Task: estimate the DFT (r2SCAN) result for the (0 1 0) surface plane of GaIn2P2Sb [Imm2, No. 44] (18.8 Å thick).
Answer: IP 4.8 eV

Task: estimate the r2SCAN+rVV10 result for Ag substituting for Cd (site 1 of 3) in Mg2Cd3ZnS6 [P3m1] (1 in 12).
Answer: ΔE_sub 2.3 eV

Q: What does hybrid DFT (HSE06) give for SnHf3Cd4O12 [P-1, No. 2]?
A: The calculated energy band gap is 3.8 eV.

Task: estimate the DFT (r2SCAN) result for a neutral Si vacancy in Ru2GeSi [Fm-3m] (32-atom cell).
Answer: average outward relaxation of the first-neighbor shell around the defect 0.074 angstrom and maximum displacement of a host atom from its unrelaxed position 0.100 angstrom

Q: What does DFT-PBEsol give for Cd2ZnS2Te [Cm]?
A: The ΔHf is -0.6 eV per atom.

Q: What does DFT (r2SCAN) give for magnesium substituting for bismuth (MgBi) (site 1 of 3) in ordered Hf0.25Zr0.75Bi [Pmmn, No. 59] (1/16 substitution)?
A: The density of states N(E) averaged over approximately EF ± 0.4 eV is 0.555 states/eV per atom.

Q: What does hybrid DFT (HSE06) give for Ga4SeSTe4 [Cm, No. 8] (remark: doubtful)?
A: The conduction-band effective mass is 0.17 mₑ.

Q: What does DFT-PBEsol give for niobium substituting for molybdenum (NbMo) in calcium molybdate (CaMoO4) [I41/amd, No. 141] (1/6 substitution)?
A: The total spin moment per cell is 1 μ_B and the maximum site-projected spin moment is 0.185 μ_B.